Calculated properties

Q: What does DD-PBE0 on HSE06 geometries give for Be replacing B paired with Si replacing B (Be_B–Si_B) in h-BN (at the measured lattice, charge -1, spin 1/2, about C1 symmetry, nucleus: Si with 3 N at 1.66 to 1.70 Å, part of the defect and with the most spin) (remark: this charge is never the stable one; the isotropic part lacks core polarization)?
A: The ²⁹Si Fermi contact term is -688 MHz and the ²⁹Si anisotropic hyperfine parameter b (with A∥ = a + 2b) is -58.1 MHz.

Task: estimate the RPBE//rev-vdW-DF2 result for the reaction Al(EtCp)(CH3)* → Al(EtCp)* + CH3* on Al-terminated Ni2Al3(10-11) (remark: an adsorbate's ring lies on the surface, and has nearly left its metal; the barrier may be too low, as DFT didn't follow the whole path).
Answer: activation energy (E_a) relative to the adsorbed reactant state 0.12 eV

Q: What does RPBE give for oxygen vacancy near the GeO2/Ge(001) interface (0.6 Å into the amorphous GeO2 from interface 1, total charge 0, reaction: among the atoms of Ge-Ge + HCl, a step that breaks Ge-Ge and O-H and forms Ge-Cl, Ge-O, Ge-H and Ge-O) (remark: one path at one site in one model; a more direct path may be much lower; may include a change elsewhere in the stack; not checked against measurements)?
A: The activation energy of the forward reaction is 0.42 eV and the E_a,rev is 1.80 eV.

Q: What does RPBE//rev-vdW-DF2 give for MoOI3 adsorbed on the (110) facet of Mo5Si3 with Si as the terminating layer (remark: the same calculation in rev-vdW-DF2 missed its lab check)?
A: The adsorption energy (negative values indicate binding) is -2.10 eV and the E_form using solid Mo and HI, H2O and H2 gases as references is -3.06 eV.

Task: estimate the r2SCAN+rVV10 with HSE06 band edges result for Bi replacing Zn (Bi_Zn) in Te1 Zn1 (remark: such peaks were too low in GaN).
Answer: luminescence band maximum for radiative capture of a hole by the defect with charge 0 1.04 eV

Task: estimate the transition-state theory with Eckart tunneling on PBE0-D3(BJ)//ωB97X-D3(BJ) result for the gas-phase proton-transfer reaction SiH2I2 + PH3 → PH2SiH2I + HI (remark: the same calculation in ωB97M-V missed its lab check on rates).
Answer: log₁₀ of the rate coefficient in cm³ molecule⁻¹ s⁻¹ at 100 °C in the high-pressure limit -25.0, log₁₀ of the rate coefficient in cm³ molecule⁻¹ s⁻¹ at 200 °C in the high-pressure limit -22.5, log₁₀ of the rate coefficient in cm³ molecule⁻¹ s⁻¹ at 300 °C in the high-pressure limit -20.8 and log₁₀ of the rate coefficient in cm³ molecule⁻¹ s⁻¹ at 400 °C in the high-pressure limit -19.6

Q: What does HSE06 on r2SCAN geometries give for a Ga atom (with a share of the trapped electrons; neighbours O at 1.82, 1.86, 1.92 and 1.94 Å; nearest metal In at 3.01 Å; 1.99 Å from the defect) at an O vacancy (charge 0; the missing O was bonded to 1 In and 2 Ga; nearest metals Ga at 1.7 Å, Ga at 2.0 Å, In at 2.4 Å, In at 2.9 Å and Ga at 3.7 Å) in amorphous oxide of In and Ga in the atomic ratio 2:1 (remark: such values missed their lab check; a learned potential made the glass; it may ionize in a larger cell)?
A: The ⁷¹Ga quadrupole coupling constant (C_Q) is 14.9 MHz and the EFG tensor asymmetry is 0.83.

Q: What does binary-encounter-Bethe (BEB) theory on G0W0 levels//ωB97X-D3(BJ) give for gaseous Sn(NH2)3 (name: triamidotin) (remark: this method missed its lab check)?
A: The maximum total electron-impact ionization cross section is 13.1 Å².

Task: estimate the DFT-PBEsol result for the band of the rock of CH3 bonded to C (the 3rd highest in wavenumber of 3 such; 4 modes per cell) at the reacting site before the step ZnEt* → Zn* + Et* (earlier: ZnEt2 dissociates at its bond to Et) on bare Ir(111) (1.0 nm² cell) (remark: not checked against measurements).
Answer: I_IR per cell (E ⊥ surface) 1.8 km/mol

Task: estimate the DFT (r2SCAN) result for Si on C's site at the perfect 60° dislocation in C [Fd-3m] (Burgers vector 1/2⟨110⟩, line along ⟨110⟩, glide plane (111), core structure: glide set, with a 5/7 ring and its core atoms paired along the line, one defect per 10.1 Å of line) (remark: this method missed its lab check in Si).
Answer: defect–dislocation binding energy at E_F = E_V + 0.06 eV, positive for attraction 4.02 eV and defect–dislocation binding energy at E_F = E_V + 3.38 eV, positive for attraction 4.45 eV

Q: What does DFT (r2SCAN) give for O_i diffusion in B2 Nb1 [P6/mmm] (at the highest saddle for diffusion in three dimensions, O next to 2 B and 3 Nb) (remark: the real crystal is probably full of vacancies, unlike this ideal one)?
A: The lower local-mode energy ħω_⊥ of oxygen transverse to the path (frozen host) is 82 meV and the higher vibrational energy ħω of O perpendicular to the migration path (host atoms fixed) is 82 meV.

Task: estimate the PBEsol on HSE06 geometries result for W replacing In paired with a F interstitial (W_In–F_i) in Ga1 In1 O4 Zn1 [P2/m] (Ga and Zn ordered in rows, charge +1, spin 1/2, on the In site with 6 O at a mean 2.19 Å, about Cs symmetry, nucleus: Zn with 4 O at 1.96 to 2.05 Å, 3.52 Å from the atom with the most spin, mean of 2 alike) (remark: sensitive to the k-mesh; the isotropic part lacks core polarization).
Answer: ⁶⁷Zn Fermi contact parameter a 0.77 MHz and ⁶⁷Zn dipolar hyperfine coupling T (A∥ = a_iso + 2T) 0.12 MHz

Task: estimate the optB88-vdW//rev-vdW-DF2 result for the reaction Rh(EtCp)(cod)* + O* → Rh(cod)* + cyclo[C(CH2CH3)CH(O)CHCHCH]* on Rh(100) (cod: 1,5-cyclooctadiene) (remark: this method puts whole depositions too far uphill; an adsorbed state has a lower form, perhaps behind a barrier).
Answer: ΔE of reaction with adsorbates at infinite separation -1.85 eV

Q: What does rev-vdW-DF2 give for the band of the Si-O stretch of OH bonded to Si (mixed with the bend of OH bonded to Si; motion of the slab's own bonds; the higher in wavenumber of 2 such; 2 modes per cell) at the reacting site before the step O-SiMe3* + AlMe2(OiPr) → O-AlMe(OiPr)* + SiMe4 (earlier: SiMe3(NMe2) binds at O-H and loses NMe2 as HNMe2) on α-cristobalite SiO2(101) with 4.9 single silanols per nm² (1.6 nm² cell) (remark: such values missed their lab check in r2SCAN+rVV10)?
A: The intensity-weighted mean harmonic frequency is 947 cm⁻¹.

Q: What does DFT (r2SCAN) give for a Zn atom (with a share of the trapped electrons; neighbours O at 2.03, 2.06 and 2.44 Å; nearest metal Ga at 2.43 Å; 1.74 Å from the defect) at an O vacancy (charge 0; the missing O was bonded to 2 Ga and 1 Zn; nearest metals Ga at 1.7 Å, Zn at 1.7 Å, Ga at 2.4 Å, Ga at 3.2 Å and Ga at 3.5 Å) in amorphous oxide of Ga and Zn in the atomic ratio 2:1 (remark: a learned potential made the glass)?
A: The additional s electron count in the atom's sphere compared with its defect-free value is 0.10.

Task: estimate the r2SCAN-D4/SMD//B3LYP-D4 result for the aqueous cleavage of the Ge-Ge bond of Ge(GeH3)(OH)2-GeH3 (a cluster model of germanium) by HF2⁻ (1 further explicit water, etchant at 1 mol/L, associative path) (remark: this method missed its lab check; with so few waters the separated reactants lie too high, so the etchant seems too reactive).
Answer: Gibbs energy ΔG of the post-reactive complex relative to the reactants at infinite separation (25 °C) -12.6 kJ/mol

Task: estimate the harmonic transition-state theory on RPBE//rev-vdW-DF2 result for the reaction CH3OH* → CH3* + OH* on Mo(110) precovered with 2.7 CH2CHCH2 per nm² (1.12 nm² cell) (remark: only an estimate, as no saddle converged).
Answer: base-10 logarithm of the forward reaction rate constant in s⁻¹ at 200 °C 5.9, base-10 logarithm of the forward reaction rate constant in s⁻¹ at 300 °C 7.3, base-10 logarithm of the forward reaction rate constant in s⁻¹ at 400 °C 8.4 and log10 of the reverse rate constant in s⁻¹ at 300 °C, per site at unit coverages -5.2

Task: estimate the binary-encounter-Bethe (BEB) theory on G0W0 levels//ωB97X-D3(BJ) result for gaseous OF (name: oxygen monofluoride) (remark: not checked against measurements).
Answer: total ionisation cross section σ_ion for 200 eV electrons 2.58 Å², total ionisation cross section σ_ion for 500 eV electrons 1.72 Å² and total ionisation cross section σ_ion for 1000 eV electrons 1.10 Å²

Task: estimate the DFT (r2SCAN) result for near-interface V_Al, SiO2 on the polar faces of Al0.25Ga0.75N (5.8 Å into the Al0.25Ga0.75N from interface 1, the metal face, (0001), of Al0.25Ga0.75N against SiO2, at a site bonded to 4 N) (remark: one site in one model; a metastable level in HSE06; the defect moves or rebonds away from this site; not converged with the cell's size; a broken-symmetry spin state; the same calculation in HSE06 missed its lab check).
Answer: energy of the +2/+1 transition level relative to the valence-band edge of Al0.25Ga0.75N 0.43 eV

Q: What does hybrid DFT (HSE06) give for a vacancy on the O sublattice (V_O) in wurtzite BeO [P63mc] (net spin 0 μB at charge -2 and 1 μB at charge -3) (remark: a lower electronic state was found; one charge is never the lowest (negative U); one vibration describes it poorly; such values missed their lab check)?
A: The Huang–Rhys factor in charge state -2, starting from the geometry of charge state -3 is 27, the effective harmonic phonon energy of the q = -2 potential energy curve in the -2/-3 configuration coordinate diagram is 77 meV, the Huang–Rhys factor in charge state -3, starting from the geometry of charge state -2 is 22, the effective harmonic phonon energy of the q = -3 potential energy curve in the -2/-3 configuration coordinate diagram is 52 meV and the PL band width W(0 K) for hole capture by the -3 state is 0.71 eV.

Q: What does DFT (r2SCAN) give for Mn replacing Ga paired with Si replacing Ga (Mn_Ga–Si_Ga) in Ga1 N1 (charge +1, Cs symmetry, local vibrational mode: the 7th highest of 8, in a phonon gap) (remark: its lab check passed, but had no case like this)?
A: The ²⁸Si→³⁰Si isotope shift of the harmonic frequency for the defect's Si atom is -5.4 cm⁻¹.

Task: estimate the rev-vdW-DF2 result for the reaction Al(N(CH3)2)3* → Al(N(CH3)2)2* + N(CH3)2* on Al-terminated D023-ZrAl3(110) (remark: this method puts whole depositions too far uphill).
Answer: ΔE of reaction with adsorbates at infinite separation -0.73 eV

Q: What does rev-vdW-DF2 give for the dissociation step *CH2CCHC(CH)O → *CH2CCHCO + *CH on the (110) facet of RuAl terminated by both Al and Ru (remark: this method missed its lab check)?
A: The activation energy (E_a) relative to the adsorbed reactant state is 0.49 eV.

Task: estimate the optB88-vdW//rev-vdW-DF2 result for CHOH adsorbed on Ru(0001) precovered with 0.6 cymene per nm² (1.59 nm² cell, cymene: p-cymene) (remark: the same calculation in rev-vdW-DF2 missed its lab check on clean surfaces; an adsorbed state may be short-lived).
Answer: formation energy E_f with respect to gaseous CH4, H2O and H2 1.29 eV